HSE06 with r2SCAN's spin-orbit shift gives a bilayer with BiOCl on top of GeI2 a calculated band gap of the bottom layer of 2.66 eV and a calculated band gap of the top layer of 3.51 eV. r2SCAN+rVV10 with HSE06 band edges gives R-3m CuAlO2(01-12) on Fd-3m Ge(110), fit 2 a valence-band offset (film minus the substrate) of -1.58 eV and a conduction-band offset (film minus the substrate) of 1.25 eV. r2SCAN+rVV10 with HSE06 band edges predicts that a P42/m La2Pd2O5(110)/Fd-3m ZnAl2O4(111) heterostructure has a valence-band offset (film minus the substrate) of 1.09 eV and a conduction-band offset (film minus the substrate) of -2.08 eV. r2SCAN+rVV10 with HSE06 band edges gives a P63/mmc K3P(0001)/Pm-3m BaSnO3(100) heterostructure a valence-band offset (film minus the substrate) of 1.56 eV and a conduction-band offset (film minus the substrate) of -0.151 eV. r2SCAN+rVV10 with HSE06 band edges predicts that a P4/nmm NdOCl(001)/F-43m GaAs(100) heterostructure (remark: 4f levels left out) has a valence-band offset (film minus the substrate) of -3.22 eV and a conduction-band offset (film minus the substrate) of 1.41 eV. r2SCAN+rVV10 with HSE06 band edges gives Pm-3m ZrRh3(100) on a C2/m Al2O3(100) substrate (remark: this method failed a lab check: a barrier's change between two metals on one substrate) an electron Schottky barrier of 1.77 eV and a hole Schottky barrier of 4.87 eV. r2SCAN+rVV10 predicts that Fm-3m Rh(111) on Fd-3m Ge(111) has a shortest interatomic distance across the interface of 2.39 Å and an interface dipole of 0.331 eV. r2SCAN+rVV10 predicts that Fm-3m LiI(110) deposited on P3121 GeO2(10-11) has a shortest interatomic distance across the interface of 1.82 Å. r2SCAN+rVV10 gives P-3m1 ZrTe2(0001) on Fm-3m Cu(100), fit 3 a W_sep of 1.15 J/m², a shortest interatomic distance across the interface of 2.52 Å and an interfacial contact potential of 0.381 eV. r2SCAN+rVV10 gives Pm-3m RbHgF3(100) deposited on Cmcm CsCuO(100) a W_sep of 1.05 J/m², a shortest interatomic distance across the interface of 2.17 Å and an interface dipole of 1.16 eV. r2SCAN meta-GGA gives Pb3Sr on amorphous HfO2 (remark: a learned potential made the glass; this method failed a lab check: effective work function on HfO₂) an effective work function (EWF) of 3.44 eV. r2SCAN meta-GGA predicts that a-SiO2/a-HfO2 (oxide layer: 75% Sc + 25% Ce) (remark: a learned potential made the glass) has a threshold-voltage change (ΔV_TH) of -0.297 V, an extra thickness of 2.33 Å and an energy relative to the crystalline oxide, normalised per cation of 0.305 eV.